First-principles data

Q: What does DFT-PBEsol give for Hg2ZnTe3 (C2) (remark: doubtful)?
A: The static dielectric constant is 30.

Task: estimate the DFT (LDA) result for RbCaBr2I (Pmma) (-1.2% uniaxial strain along [001]).
Answer: computed direct gap E_g,dir 3.230 eV

Task: estimate the DFT-PBE result for Tl2LiBiCl6 (P4/mmm) (on the lattice of Cs2LiBiCl6).
Answer: min. optical phonon freq. at Γ (imag. as negative) -70.49 cm-1

Task: estimate the PW91 result for ZrTa2WC4 (Cmmm) (+2% biaxial strain in the (010) plane).
Answer: computed energy gap 0.0 eV

Q: What does optB86b-vdW give for Mo2RuCo (P4/mmm) (with the lattice vectors of Ta2RuCo)?
A: The computed energy gap is 0.0 eV.

Task: estimate the DFT-r2SCAN result for PdCu5Sn2 (Pm) (uniaxial strain ε = +0.5% along [100]).
Answer: distance from Cu to its farthest first-shell neighbor 2.961 Å and mean ε_trans -0.166 %

Task: estimate the DFT (LDA) result for CdScS2Cl (P2/m).
Answer: effective mass of electrons 0.26 m₀

Task: estimate the DFT-PBEsol result for Ba3PbTa2O9 (P63/mmc).
Answer: volume 17 Å³/atom